Computed values

DFT-r2SCAN gives an O atom (bonded to 2 In and 2 Zn; 2.77 Å from the defect) at interstitial H (charge -1; as H on metal; nearest metals Ga at 1.8 Å, In at 1.9 Å, Ga at 2.6 Å, In at 2.8 Å and Zn at 3.5 Å) in amorphous InGaZnO$_{4}$ cooled from the melt at 3 K/ps (remark: such values missed their lab check; a learned potential made the glass; usually not the lowest form at this charge; includes a lasting rearrangement of the glass; the sign means little, as η is near 1) a quadrupole coupling C_Q of ¹⁷O of 3.24 MHz and a field-gradient asymmetry η of 0.95.

DFT-r2SCAN predicts that an O atom (bonded to 2 In and 2 Zn; 3.54 Å from the defect) at an O vacancy with one H 2.0 Å away (charge -1; as H on metal; the missing O was bonded to 1 In and 3 Zn; the metals nearest to the vacant site are In at 1.6 Å, Zn at 1.9 Å, Zn at 2.1 Å, Zn at 2.6 Å and Zn at 3.3 Å) in amorphous In-Zn oxide (In:Zn = 1:1) (remark: such values missed their lab check; a learned potential made the glass; it may ionize in a larger cell; metals trap two of the electrons, and in HSE06 such forms are almost never as stable as charge +1; the sign means little, as η is near 1) has a quadrupole coupling C_Q of ¹⁷O of 1.71 MHz and a field-gradient asymmetry η of 0.93.

DFT-r2SCAN predicts that an O atom (bonded to 4 In; 2.60 Å from the defect) at an O vacancy holding two H (charge +2; as one H on metal and a hydroxyl; the missing O was bonded to 4 In; nearest metals In at 2.1 Å, In at 2.3 Å, In at 2.5 Å, In at 2.6 Å and Ga at 3.3 Å) in amorphous In-Ga-Zn oxide (In:Ga:Zn = 4:1:1) (remark: such values missed their lab check; a learned potential made the glass) has a quadrupole coupling C_Q of ¹⁷O of -2.94 MHz and a field-gradient asymmetry η of 0.88.

DFT-r2SCAN predicts that an O atom (bonded to 1 In and 3 Zn; 3.72 Å from the defect) at interstitial H (charge +1; as a hydroxyl; nearest metals In at 2.4 Å, Zn at 2.4 Å, Zn at 2.5 Å, Zn at 2.6 Å and Zn at 2.7 Å) in a-InGaZnO (In:Ga:Zn = 2:1:3) (remark: such values missed their lab check; a learned potential made the glass) has a quadrupole coupling C_Q of ¹⁷O of 1.29 MHz and a field-gradient asymmetry η of 0.71.

DFT-r2SCAN predicts that an O atom (bonded to 1 In and 2 Ga; 3.88 Å from the defect) at an O vacancy with one H 2.6 Å away (charge -1; as H on metal; the missing O was bonded to 3 In; the metals nearest to the vacant site are In at 1.5 Å, In at 2.0 Å, In at 2.3 Å, Ga at 3.1 Å and Zn at 3.2 Å) in amorphous In-Ga-Zn oxide (In:Ga:Zn = 2:3:1) (remark: such values missed their lab check; a learned potential made the glass; metals trap two of the electrons, and in HSE06 such forms are almost never as stable as charge +1) has a quadrupole coupling C_Q of ¹⁷O of -5.58 MHz and a field-gradient asymmetry η of 0.84.

LAK on r2SCAN geometries gives an O atom (bonded to 3 Ga; 3.26 Å from the defect) at an O vacancy holding one H (charge +1; as H on metal; the missing O was bonded to 1 In and 2 Ga; nearest metals Ga at 1.7 Å, In at 2.2 Å, Ga at 2.4 Å, In at 3.2 Å and Ga at 3.6 Å) in amorphous In-Ga mixed oxide with a molar In-to-Ga ratio of 1:2 (remark: such values missed their lab check; a learned potential made the glass) a quadrupole coupling C_Q of ¹⁷O of 3.07 MHz.

HSE06 on r2SCAN geometries gives an O atom (bonded to 1 Ga and 2 Zn; to 1 Ga and 3 Zn without the defect; 2.14 Å from the defect) at an O vacancy (charge +2; the missing O was bonded to 2 Ga and 2 Zn; nearest metals Zn at 2.1 Å, Ga at 2.2 Å, Ga at 2.5 Å, Zn at 2.6 Å and Zn at 3.1 Å) in amorphous Ga-Zn mixed oxide with a molar Ga-to-Zn ratio of 1:2 (remark: such values missed their lab check; a learned potential made the glass; includes a lasting rearrangement of the glass) a quadrupole coupling C_Q of ¹⁷O of 4.20 MHz.

HSE06 on r2SCAN geometries gives an O atom (bonded to 2 Ga and 1 Zn; 3.95 Å from the defect) at interstitial H (charge +1; as a hydroxyl; nearest metals Zn at 2.3 Å, Zn at 2.3 Å, Zn at 2.4 Å, Zn at 2.6 Å and Zn at 2.9 Å) in amorphous Ga-Zn mixed oxide with a molar Ga-to-Zn ratio of 1:5 (remark: such values missed their lab check; a learned potential made the glass) a quadrupole coupling C_Q of ¹⁷O of 6.15 MHz.